Calculated properties

* (100)-oriented dizirconium silicide surface (space group I4/mmm), d_slab = 5.8 Å: r²SCAN γ_surf 1.9 J/m²
* (001)-oriented Ni₈Al surface (space group I4/mmm), d_slab = 5.2 Å: PET-OMat-S (machine-learned potential) γ_surf 2.4 J/m²
* (110)-oriented Pd₅Ag₃ surface (space group Fmmm), d_slab = 9.1 Å: HSE06 (remark: doubtful: it includes the strain energy of another functional's geometry) γ_surf 1.1 J/m²
* CaMgSb (space group I4/mmm), (100) surface, 4.4 Å film: HISS (remark: doubtful: it includes the strain energy of another functional's geometry) γ_surf 0.7 J/m²
* (100)-oriented Co₃Ni₂O₈ surface (space group C2/m), d_slab = 4.4 Å: PBEsol (remark: doubtful) γ_surf 0.7 J/m²
* (110)-oriented MgLaZnIn surface (space group F-43m), d_slab = 12.8 Å: r²SCAN γ_surf 0.8 J/m²
* Ca2N2S (space group C2/c), (010) surface, 7.7 Å film: PBEsol γ_surf 0.7 J/m²
* (100)-oriented Na₄OI₂ surface (space group I4/mmm), d_slab = 11.6 Å: PBEsol γ_surf 0.3 J/m²
* MgNi2Si2 (space group I4/mmm), (100) surface, 9.5 Å film: r2SCAN+rVV10 γ_surf 1.7 J/m²
* (0001)-oriented Ca₃Sn surface (space group P6₃/mmc), d_slab = 5.6 Å: PBEsol γ_surf 0.7 J/m²
* (10-10)-oriented Sc₂Zn₂O₅ surface (space group P-3m1), d_slab = 11.0 Å: optPBE-vdW (remark: doubtful: it includes the strain energy of another functional's geometry) γ_surf 1.3 J/m²
* (110)-oriented NbIr₈ surface (space group I4/mmm), d_slab = 17.4 Å: LDA (remark: doubtful: it includes the strain energy of another functional's geometry) γ_surf 3.6 J/m²
* (11-20)-oriented Sr₂PdGa₃ surface (space group P-6m2), d_slab = 6.5 Å: HSE06 (remark: doubtful: it includes the strain energy of another functional's geometry) γ_surf 0.9 J/m²
* (100)-oriented BaCa surface (space group P4/nmm), d_slab = 14.0 Å: MS0 (remark: doubtful: it includes the strain energy of another functional's geometry) γ_surf 0.4 J/m²
* GaAlSSe2 (space group Cc), (010) surface, 5.7 Å film: PET-OMAD-S (machine-learned potential) γ_surf 0.3 J/m²
* (001)-oriented Tl₃ClBr₂ surface (space group Immm), d_slab = 13.7 Å: r²SCAN γ_surf 0.2 J/m²
* (001)-oriented AgCu₄ surface (space group C2/m), d_slab = 12.4 Å: rev-vdW-DF2 (remark: doubtful: it includes the strain energy of another functional's geometry) γ_surf 1.8 J/m²
* (110)-oriented Mg₃ZnIn₂ surface (space group P4/mmm), d_slab = 4.4 Å: r²SCAN γ_surf 0.7 J/m²
* TiPdSi (space group Pnma), (110) surface, 8.0 Å film: PET-OMAD-S (machine-learned potential) γ_surf 2.3 J/m²
* (110)-oriented AgZn₄ surface (space group C2/m), d_slab = 10.5 Å: MACE-MPA-0 (machine-learned potential) γ_surf 0.7 J/m²
* (010)-oriented AuAgBiSe₃ surface (space group P2₁/m), d_slab = 6.1 Å: PBEsol γ_surf 0.3 J/m²
* (001)-oriented Ti₂MoGe₂Si₄ surface (space group C222), d_slab = 13.1 Å: r²SCAN γ_surf 2.1 J/m²
* (11-20)-oriented TiMo₂SiC₄ surface (space group P3m1), d_slab = 5.0 Å: PET-OMAD-S (machine-learned potential) γ_surf 2.0 J/m²
* (010)-oriented NbCuTe₂ surface (space group P2₁/m), d_slab = 7.5 Å: SCAN+rVV10 (remark: doubtful: it includes the strain energy of another functional's geometry) γ_surf 0.7 J/m²